DFT results

| Compound | Case | Method | Remark | Co 2p3/2 binding energy shift relative to the substrate peak [eV] |
|---|---|---|---|---|
| clean Co(0001) | surface Co atom (bonded to 9 Co, and to Ti of the adsorbate; 0.1 Å below the adsorbate-free surface's top heavy atom) beside the adsorbed product of the step TiCl4 → TiCl3* + Cl*, adsorbed at a surface density of 1.19 × 10¹⁴ per cm² | PBEsol ΔSCF on r2SCAN+rVV10 geometries | its lab check passed, but had no case like this; the product may have lower forms; about the mean of a spin-split line | 0.18 |